Simulation summary

S replacing P (site 3 of 3) in indium aluminum phosphide InAl2P3 in Cc (1-in-24 replacement) was studied in DFT (PBEsol), where its calculated width of the largest electronic gap close to EF equals 1.513 eV and its calculated energy gap between occupied and unoccupied states equals 0.000 eV.